With r2SCAN with a full core hole, we obtain for an O atom (neighbours Ga at 1.80 Å (which has 4 O), Zn at 1.92 Å (4 O), Zn at 1.98 Å (5 O)) in InGaZnO4 in the amorphous phase (sample 8, generated by quenching, no defect introduced, smeared by 1 eV, energy axis anchored to the peak position measured for ZnO) (remark: such values missed their lab check; a learned potential made the glass) a X-ray absorption onset E_onset at the O K edge (0.25 Mb criterion) of 532.00 eV, an O K-edge XAS intensity-weighted average energy (IWAE, 528–548 eV) of 538.90 eV, an E_peak (O K-edge XAS, peak 1 of 2) of 534.3 eV and an O K-edge absorption peak energy (2nd of 2 peaks) of 542.0 eV.